Compound	Space group	Functional	Bulk modulus B [GPa]
B5N4As	I-4, no. 82	GFN1-xTB (tight binding)	297
Zn4CaSi3	P4/mmm, no. 123	GGA-PBEsol	80
Cd7S6Se	R3m, no. 160	PET-OMAD-S+D3(BJ) (machine-learned potential)	63
Hf2ZrSe5S	Cm	PET-MAD-S 1.6 (machine-learned potential)	47
ordered IrGa0.5Al0.5	P4/mmm, no. 123	r²SCAN	251
TaW2Ti	Pm	PET-OMAD-S (machine-learned potential)	205
Ga2ZnMgBa	I-4m2, no. 119	MACE-MPA-0 (machine-learned potential)	36
Cu3Ir	P6_3/mmc, no. 194	GGA-PBEsol	212